amorphous SiO₂/amorphous InGaZnO₄ heterostructure, mean line of the regular In atoms inside the amorphous InGaZnO4 in a stack by HSE06 ΔSCF (remark: one small model of the interface) -> In 3d binding energy relative to gas-phase InCl₃ (solid referenced to the valence band maximum of amorphous InGaZnO₄, gas to the vacuum level) -11.27 eV